formula & space group & case & theory & remark & result \\
\hline
splitting of MoO(CH2CHCH2)* into co-products MoO* and CH2CHCH2* on the (321) face of molybdenum & - & - & rev-vdW-DF2 & - & d(Mo–C) at the transition state for the bond being cleaved 3.21 Å; magnitude of the imaginary vibrational wavenumber at the saddle point, slab kept rigid 222 cm⁻¹; net Bader charge on the adsorbate in the activated complex -1.68 e; zero-point energy correction to the forward activation energy -0.05 eV \\
zinc-doped GaAs (F-43m) with a dopant concentration of 3.4×10²⁰ atoms/cm³ (1.56% of the gallium replaced) & - & regularly spaced neutral dopants, constrained to the pristine r2SCAN cell, no SO coupling & DFT-r2SCAN & not checked against measurements & doping-induced valence band edge shift (aligned at the host cores) 0.048 eV; spectral weight retained by the valence band edge 97 %; zinc character of the valence band edge 1.3 %; ΔE_CBM (doped minus undoped, host cores aligned) 0.031 eV; band-unfolding weight of the CBM state 99 %; CBM weight on Zn 0.3 % \\
amorphous In-Ga-Zn oxide (In:Ga:Zn = 3:1:2) & - & O atom (bonded to 1 Ga and 3 Zn; 3.32 Å from the defect) at an O vacancy (charge 0; the missing O was bonded to 1 In, 1 Ga and 2 Zn; nearest metals In at 1.4 Å, Zn at 1.8 Å, Zn at 2.6 Å, Ga at 3.0 Å and Ga at 3.6 Å) & LAK on r2SCAN geometries & such values missed their lab check; a learned potential made the glass & ¹⁷O quadrupole coupling constant (C_Q) -2.29 MHz \\
amorphous InGaZnO4 & - & reaction Ga-O + H2 → Ga-H + H-O of one molecule with one Ga-O bond, at one 1.89 Å bond picked for a low transition state, with the attacked Ga bonded to 5 O, and the leaving O to 2 Ga and 1 Zn at angles of 96° and 149° to the bond & r2SCAN+rVV10 & a learned potential made the glass & calculated Eg(Γ) before the molecule arrives 1.32 eV; calculated cell bandgap at the Γ point with the molecule adjacent, prior to reaction 1.49 eV \\
Ru & Fm-3m & slip by 1/6[11-2] on (111), under 3% compressive strain along the plane's normal, counting the work against that constant stress & PBEsol on r2SCAN geometries & not checked against measurements & γ_usf with in-plane atomic positions held fixed and relaxation along the plane normal 671 mJ/m²; γ-surface energy at the full slip vector, atoms relaxed only perpendicular to the slip plane -797 mJ/m² \\
amorphous indium gallium zinc oxide with an atomic ratio of In:Ga:Zn = 2:3:1 & - & Ga atom (bonded to 5 O at 1.84 to 2.10 Å), pristine, quenched model 2 & DFT-r2SCAN & such values missed their lab check; a learned potential made the glass & quadrupole interaction constant C_Q of the ⁷¹Ga nucleus -22.7 MHz; asymmetry parameter of the nuclear quadrupole interaction 0.61 \\
gaseous TiCl3(NEt2) & - & name: trichloro(diethylamido)titanium & ωB97M-V//ωB97X-D3(BJ) & - & Ti 3d contribution to the orbital occupied by the extra electron at the optimized anion geometry 80 %; Cl 3p contribution to the orbital occupied by the extra electron at the optimized anion geometry 12 %; fraction of the relaxed anion's excess-electron orbital outside the occupied free-atom shells 8 %; root-mean-square orbital radius r_rms of the excess electron (relaxed anion) 1.3 Å \\
the gas-phase silylation RhCl3 + SiH4 → Rh(SiH3)Cl2 + HCl & - & - & PW6B95-D3(BJ)//ωB97X-D3(BJ) & not checked against measurements; a ground state's spin is unsure & enthalpy change of the reaction at 298 K -91.0 kJ/mol \\